Simulation summary

Task: estimate the r2SCAN result for the (0001) surface of Zr3Ti2Ga3 in P63/mcm (ending in half a plane of Ti over Zr3Ga3).
Answer: tensile surface stress averaged over directions 0.3 N/m

Task: estimate the r2SCAN result for the (211) surface of Zr6ZnSn in Pm-3 (ending in 2 Zr over Zr2ZnSn).
Answer: tensile surface stress averaged over directions 1.9 N/m

Task: estimate the r2SCAN result for a (11-20)-oriented GaInMgF6 surface in P312 (terminated by F over F and F).
Answer: tensile surface stress averaged over directions 0.2 N/m

Q: What does r2SCAN give for the (021) surface of BaRh2Si9 in C2/c (ending in Si over BaRh)?
A: The tensile surface stress averaged over directions is 0.6 N/m.

Task: estimate the r2SCAN result for a (103)-oriented RhMg2 surface in I4/mmm (terminated by Mg over Rh).
Answer: tensile surface stress averaged over directions 1.2 N/m

Task: estimate the r2SCAN result for the (101) surface of LaNiO2 in P4/mmm (ending in half a plane of O over LaNiO).
Answer: tensile surface stress averaged over directions 0.9 N/m

Task: estimate the r2SCAN result for a (011)-oriented Fe2MnB4 surface in Immm (terminated by half a plane of Mn over B).
Answer: tensile surface stress averaged over directions 2.4 N/m

Q: What does r2SCAN give for a (10-10)-oriented Ti2Se3 surface in R-3 (terminated by Ti2Se3 over Ti2Se3)?
A: The tensile surface stress averaged over directions is -0.5 N/m.

Task: estimate the r2SCAN result for the (101) surface of Nb2C in Pnma (ending in Nb over Nb and Nb).
Answer: tensile surface stress averaged over directions 2.0 N/m

Task: estimate the r2SCAN+rVV10 result for the (11-20) surface of Cd4TeSe3 in R3m (ending in Cd4TeSe3 over Cd4TeSe3).
Answer: tensile surface stress averaged over directions 0.3 N/m

Q: What does r2SCAN give for a (010)-oriented Ir3Mo2B5 surface in Imm2 (terminated by half a plane of IrB over Ir)?
A: The tensile surface stress averaged over directions is 1.4 N/m.

Q: What does r2SCAN give for a (100)-oriented Al3NiY surface in Pnma (terminated by Y over Al)?
A: The tensile surface stress averaged over directions is 1.8 N/m.